DFT results

r2SCAN+U and HSE06 run on Al4V2O9 (P-3c1) finished: optical permittivity ε_opt = 3.73, index of refraction = 1.93, Δn = 0.047, electronic zero-frequency reflectivity R(0) = 0.101, electronic part of the polarisability (αel) = 15.5 Å³ per formula unit, highest polar LO phonon frequency = 847 cm⁻¹
r2SCAN meta-GGA run on MgMnHfSe4 (Imma) finished: rms displacement of Hf along the a axis at 298 K = 0.119 angstrom, root-mean-square displacement of hafnium atoms along b at 298 K = 0.103 angstrom, root mean square atomic displacement (Hf, ∥ c, 298 K) = 0.108 angstrom, rms displacement of Se along the a axis at 298 K = 0.107 angstrom, root-mean-square displacement of selenium atoms along b at 298 K = 0.102 angstrom, root mean square atomic displacement (Se, ∥ c, 298 K) = 0.107 angstrom
r2SCAN+rVV10 and r2SCAN run on YInGeS4 (P21) (remark: signs depend on the cell's orientation) finished: piezoelectric coefficient d14 = 10.8 pC/N, piezoelectric coefficient d16 = 6.0 pC/N, piezoelectric coefficient d21 = 2.2 pC/N, piezoelectric coefficient d22 = -9.2 pC/N, piezoelectric coefficient d23 = -5.4 pC/N, piezoelectric coefficient d25 = 14.0 pC/N
HSE06 with spin–orbit coupling run on Ga(SO4)F (C2/c), mobile electrons finished: thermopower S with 1e+18 carriers/cm³ at 900 K = -550 μV/K, thermopower S with 1e+19 carriers/cm³ at 900 K = -353 μV/K, thermopower S with 1e+20 carriers/cm³ at 900 K = -168 μV/K
r2SCAN+U run on ZnCoO3 (C2/c), at 300 K finished: cubic-to-harmonic force ratio in percent at classical thermal displacements = 15, 4ph percentage of the scattering rate of heat-carrying modes = 7, percentage contribution of tunneling to thermal conductivity = 3
r2SCAN with spin–orbit coupling run on pyrochlore Y2Pt2O7, p-type carriers (remark: The holes are so heavy that they may hop rather than move in bands, which the calculation assumes) finished: thermopower S with 1e+18 carriers/cm³ at 600 K = 836 μV/K, thermopower S with 1e+19 carriers/cm³ at 600 K = 637 μV/K, thermopower S with 1e+20 carriers/cm³ at 600 K = 439 μV/K, thermopower S with 1e+21 carriers/cm³ at 600 K = 241 μV/K
r2SCAN meta-GGA run on Ca2ZnPN (P21/m), at 600 K finished: ω at 50% κph accumulation (100 nm grains) = 80 cm⁻¹, ω at 90% κph accumulation (100 nm grains) = 207 cm⁻¹
r2SCAN with spin–orbit coupling run on Zr2N2S (P63/mmc), electrons (remark: The undoped crystal's own electrons and holes change the coefficient by 10 μV/K or more up to 10¹⁸ per cm³ at 900 K, and the second set's often at heavier doping and lower temperature too. Those values hang on the gap, and on giving electrons and holes the same relaxation time. r2SCAN usually makes a gap too narrow. HSE06 gives these bands a gap of 1.43 eV) finished: thermopower S with 1e+18 carriers/cm³ at 900 K = -553 μV/K, thermopower S with 1e+19 carriers/cm³ at 900 K = -400 μV/K, thermopower S with 1e+20 carriers/cm³ at 900 K = -210 μV/K, thermopower S with 1e+21 carriers/cm³ at 900 K = -72 μV/K
r2SCAN meta-GGA run on NaCrSe2 (R-3m) finished: calculated Eg = 1.08 eV
r2SCAN meta-GGA run on BaAl4O7 (Pnma) finished: rms vibrational amplitude of barium along a single axis at T = 0 K = 0.045 angstrom, rms vibrational amplitude of aluminum along a single axis at T = 0 K = 0.045 angstrom, rms vibrational amplitude of oxygen along a single axis at T = 0 K = 0.060 angstrom
r2SCAN+U run on ZnMnCr2O6 (R3) finished: rms vibrational amplitude of zinc along a single axis at T = 0 K = 0.041 angstrom, rms vibrational amplitude of manganese along a single axis at T = 0 K = 0.033 angstrom, rms vibrational amplitude of chromium along a single axis at T = 0 K = 0.035 angstrom, rms vibrational amplitude of oxygen along a single axis at T = 0 K = 0.050 angstrom
r2SCAN meta-GGA run on ThNi2H2 (P6/mmm) finished: electrical resistivity along the a axis at 300 K = 22 μΩ-cm, ρc(300 K) = 12 μΩ-cm
r2SCAN meta-GGA run on SrHCl (P4/nmm) finished: Sr-projected ⟨ωph⟩ = 118 cm⁻¹, H-projected ⟨ωph⟩ = 880 cm⁻¹, Cl-projected ⟨ωph⟩ = 149 cm⁻¹
r2SCAN meta-GGA run on Sr6YAl(BO3)6 (R-3), at 600 K finished: ω at 50% κph accumulation (100 nm grains) = 58 cm⁻¹, ω at 90% κph accumulation (100 nm grains) = 165 cm⁻¹
r2SCAN+rVV10 run on ZnIn4P4S (R3m) finished: formation energy = -0.44 eV atom⁻¹
r2SCAN with spin–orbit coupling run on ZnVO3F (P21/m), mobile electrons (remark: The electrons are so heavy that they may hop rather than move in bands, which the calculation assumes) finished: thermopower S with 1e+18 carriers/cm³ at 900 K = -863 μV/K, thermopower S with 1e+19 carriers/cm³ at 900 K = -665 μV/K, thermopower S with 1e+20 carriers/cm³ at 900 K = -467 μV/K, thermopower S with 1e+21 carriers/cm³ at 900 K = -271 μV/K
r2SCAN meta-GGA run on zeta-dimanganese nitride (Pbcn), at 300 K (remark: These force constants put the top of the spectrum at 523 cm⁻¹, where frozen waves give 577, so the fit is doubtful; metallic, and in good metals electrons carry most of the heat; the lattice part leaves out scattering by electrons, so may be too high) finished: lattice contribution to the thermal conductivity parallel to a = 12 W/m·K, phonon thermal conductivity along b = 10 W/m·K, κL,c = 12 W/m·K
r2SCAN with spin–orbit coupling run on lanthanum silver oxysulfide (P4/nmm), mobile electrons finished: thermopower S with 1e+18 carriers/cm³ at 300 K = -371 μV/K, thermopower S with 1e+19 carriers/cm³ at 300 K = -184 μV/K, thermopower S with 1e+20 carriers/cm³ at 300 K = -57 μV/K
r2SCAN with spin–orbit coupling run on Sr2Zn3O5 (Immm), p-type carriers (remark: The undoped crystal's own electrons and holes change the coefficient by 10 μV/K or more up to 10¹⁸ per cm³ at 900 K, and the second set's often at heavier doping and lower temperature too. Those values hang on the gap, and on giving electrons and holes the same relaxation time. r2SCAN usually makes a gap too narrow. HSE06 gives these bands a gap of 2.01 eV) finished: thermopower S with 1e+18 carriers/cm³ at 600 K = 696 μV/K, thermopower S with 1e+19 carriers/cm³ at 600 K = 498 μV/K, thermopower S with 1e+20 carriers/cm³ at 600 K = 300 μV/K, thermopower S with 1e+21 carriers/cm³ at 600 K = 108 μV/K
r2SCAN with spin–orbit coupling run on Mg2OSe (Pmmn), mobile electrons finished: thermopower S with 1e+18 carriers/cm³ at 600 K = -463 μV/K, thermopower S with 1e+19 carriers/cm³ at 600 K = -277 μV/K, thermopower S with 1e+20 carriers/cm³ at 600 K = -142 μV/K, thermopower S with 1e+21 carriers/cm³ at 600 K = -64 μV/K
HSE06 with spin–orbit coupling run on LiGe2N3 (Cmc21), mobile electrons finished: thermopower S with 1e+18 carriers/cm³ at 300 K = -346 μV/K, thermopower S with 1e+19 carriers/cm³ at 300 K = -162 μV/K, thermopower S with 1e+20 carriers/cm³ at 300 K = -45 μV/K
r2SCAN with spin–orbit coupling run on Ba2Si5N8 (Pmn21), mobile electrons finished: thermopower S with 1e+18 carriers/cm³ at 600 K = -662 μV/K, thermopower S with 1e+19 carriers/cm³ at 600 K = -463 μV/K, thermopower S with 1e+20 carriers/cm³ at 600 K = -266 μV/K, thermopower S with 1e+21 carriers/cm³ at 600 K = -89 μV/K
r2SCAN meta-GGA run on AgPtTeO6 (C2/c) finished: rms vibrational amplitude of silver along a single axis at T = 0 K = 0.038 angstrom, rms vibrational amplitude of platinum along a single axis at T = 0 K = 0.027 angstrom, rms vibrational amplitude of tellurium along a single axis at T = 0 K = 0.029 angstrom, rms vibrational amplitude of oxygen along a single axis at T = 0 K = 0.055 angstrom
r2SCAN meta-GGA run on MgZn2N2 (P-3m1), at 300 K finished: lattice contribution to the thermal conductivity parallel to a = 3.6 W/m·K, phonon thermal conductivity along b = 3.6 W/m·K, κL,c = 3.7 W/m·K
r2SCAN meta-GGA run on ZnAl2Se2S2 (C2), at 300 K finished: phonon frequency below which 50% of the heat is carried = 43 cm⁻¹, phonon frequency below which 90% of the heat is carried = 80 cm⁻¹
r2SCAN with spin–orbit coupling run on Ti2ReB2 (P4/mbm) (remark: The undoped crystal's own electrons and holes change the coefficient by 10 μV/K or more up to 10²¹ per cm³ at 300 K, up to 10²¹ at 600 K and up to 10²¹ at 900 K, and the second set's often at heavier doping and lower temperature too. Those values hang on the overlap, and on giving electrons and holes the same relaxation time. r2SCAN can close a real gap. HSE06 gives these bands no gap) finished: Seebeck coefficient along a at zero doping and T = 300 K = 6 μV/K, Seebeck coefficient along a at zero doping and T = 600 K = 11 μV/K, Seebeck coefficient along a at zero doping and T = 900 K = 16 μV/K, Seebeck coefficient along c at zero doping and T = 300 K = 0 μV/K, Seebeck coefficient along c at zero doping and T = 600 K = 2 μV/K, Seebeck coefficient along c at zero doping and T = 900 K = 7 μV/K
r2SCAN with spin–orbit coupling run on ZnTaO3F (P-1), mobile electrons finished: thermopower S with 1e+18 carriers/cm³ at 300 K = -645 μV/K, thermopower S with 1e+19 carriers/cm³ at 300 K = -447 μV/K, thermopower S with 1e+20 carriers/cm³ at 300 K = -253 μV/K, thermopower S with 1e+21 carriers/cm³ at 300 K = -85 μV/K
HSE06 hybrid DFT run on Gd2GeO5 (Pnma) finished: optical permittivity ε_opt = 3.66, index of refraction = 1.91, Δn = 0.034, electronic zero-frequency reflectivity R(0) = 0.098, electronic part of the polarisability (αel) = 12.2 Å³ per formula unit [observed: Gd2GeO5 (P21/c): refractive index = 1.941]
r2SCAN with spin–orbit coupling run on Ag2Ga2Se3S (C2) (remark: The undoped crystal's own electrons and holes change the coefficient by 10 μV/K or more up to 10¹⁸ per cm³ at 900 K, and the second set's often at heavier doping and lower temperature too. Those values hang on the gap, and on giving electrons and holes the same relaxation time. r2SCAN usually makes a gap too narrow. HSE06 gives these bands a gap of 1.61 eV) finished: Seebeck coefficient along the maximum-conductivity direction at zero doping and T = 600 K = -633 μV/K, Seebeck coefficient along the maximum-conductivity direction at zero doping and T = 900 K = -485 μV/K, intrinsic thermopower along the second most conductive direction at 600 K = -681 μV/K, intrinsic thermopower along the second most conductive direction at 900 K = -452 μV/K, thermoelectric power of the undoped crystal along its least conducting principal axis at 600 K = -666 μV/K, thermoelectric power of the undoped crystal along its least conducting principal axis at 900 K = -460 μV/K
HSE06 with spin–orbit coupling run on ordered Hg0.5Zn0.5S (P-4m2), mobile electrons finished: thermopower S with 1e+18 carriers/cm³ at 300 K = -248 μV/K, thermopower S with 1e+19 carriers/cm³ at 300 K = -90 μV/K, thermopower S with 1e+20 carriers/cm³ at 300 K = -25 μV/K
r2SCAN+rVV10 and r2SCAN run on La3Au3Bi4 (I-43d) (remark: signs depend on the cell's orientation) finished: piezoelectric coefficient d14 = -9.5 pC/N
r2SCAN meta-GGA run on cubic dititanium carbide finished: phonon energy at 50% accumulation of the 77 K electrical resistivity = 25 meV